C1 Ge4 (space group No. 160), (0001) in-plane biaxial strain of +2% / PBEsol (remark: without LO-TO splitting) / ω_max(Γ) 630 cm^-1